unsupported 8-cation-layer Hf0.5Zr0.5O2 (-101) slab cleaved from the monoclinic P21/c phase, Hf and Zr in alternate planes, with 3 NH3 taken up on each face per 35 Å² cell
functional: one-shot HSE06 on r²SCAN+rVV10 orbitals and geometries
remark: not checked against measurements
E_surf (mean of both faces, relative to the crystal and free NH3 at 0 K): 0.3 J/m²
excess energy over the bulk monoclinic (P21/c) polymorph and free NH3 molecules at 0 K: 81.1 meV per cation
adsorption energy per NH3 relative to the bare film (negative if favorable): -0.815 eV

unsupported 2-cation-layer HfO2 (-111) slab cleaved from the monoclinic P21/c phase, bare
functional: HSE06 on r²SCAN+rVV10 geometries
remark: not checked against measurements
E_surf (mean of both faces): 1.1 J/m²
E_rel (reference: bulk monoclinic P21/c): 743.8 meV per cation
abs. face-to-face vacuum-level offset: 0.00 eV

a free-standing (112) film of 8 cation layers cut from tetragonal (P42/nmc) ZrO2, indexed on a 3.6 × 3.6 × 5.2 Å cell, with 3 × (O replaced by 2 F) on each face per 37 Å² cell
functional: PBEsol on r²SCAN+rVV10 geometries
remark: not checked against measurements; it may have no barrier to the lower form; only metastable
E_surf (mean of both faces, relative to the crystal and free HF and H2O at 0 K): -1.0 J/m²
E_form referenced to monoclinic P21/c bulk and free molecular HF and H2O at 0 K: -224.0 meV per cation
substitution energy per O replaced with 2 F, relative to the clean slab, with HF as reactant and H2O as by-product (negative if exothermic): -2.031 eV
abs. face-to-face vacuum-level offset: 0.00 eV